Simulation summary

Calculations on tetragonal CdPbS2 (cadmium lead sulfide) (P4/mmm) (on the lattice of MgPbS2) with DFT (PBE) yield a mean distance to the nearest neighbour of 2.843 Å and a mean distance from the Cd site to its 6 nearest neighbours of 2.850 Å.

With DFT (PBEsol), we obtain for rhombohedral In2PSb (R-3m) (+3% biaxial strain in the (0001) plane, other dimensions held) a mean distance to the nearest neighbour of 2.859 Å, a shortest distance from P to its first shell of neighbours of 2.781 Å and a longest distance from P to its first shell of neighbours of 2.781 Å.

With DFT (PBEsol), we obtain for Cd3ZnS2Se2 (R3m) (+3% biaxial strain in the (11-20) plane, other dimensions held) a mean distance to the nearest neighbour of 2.533 Å, a shortest distance from Se to its first shell of neighbours of 2.640 Å and a longest distance from Se to its first shell of neighbours of 2.689 Å.

With r2SCAN meta-GGA, we obtain for tetragonal BaPbSn2O6 (barium lead tin oxide) (P4/mmm) (+1.6% uniaxial strain along [110], other dimensions held) a mean distance to the nearest neighbour of 2.226 Å, a shortest distance from O to its first shell of neighbours of 2.033 Å and a longest distance from O to its first shell of neighbours of 2.073 Å.

Calculations on Nb2W2Se7Te (Cm) (+3% biaxial strain in the (100) plane, other dimensions held) with PBE+D3(BJ) yield a mean distance to the nearest neighbour of 2.580 Å, a shortest distance from Te to its first shell of neighbours of 2.748 Å and a longest distance from Te to its first shell of neighbours of 2.808 Å.

Calculations on monoclinic AlTaO4 (aluminum tantalum oxide) (C2/m) (-3% biaxial strain in the (001) plane, other dimensions held) with DFT (PBEsol) yield a mean distance to the nearest neighbour of 1.827 Å, a shortest distance from Ta to its first shell of neighbours of 1.805 Å and a longest distance from Ta to its first shell of neighbours of 2.255 Å.

Calculations on a sheet of Bi2S3 with DFT (PBEsol) yield a mean distance to the nearest neighbour of 2.765 Å, a height between the outermost atoms of 6.597 Å, a lattice constant a of 3.985 Å and a mean distance from the S site to its first shell of neighbours of 2.836 Å.

With DFT (PBEsol), we obtain for monoclinic Ge2SiN4 (Pm) (+3.6% shear strain between [001] and [010]) a mean distance to the nearest neighbour of 1.785 Å, a shortest distance from N to its first shell of neighbours of 1.737 Å and a longest distance from N to its first shell of neighbours of 1.874 Å.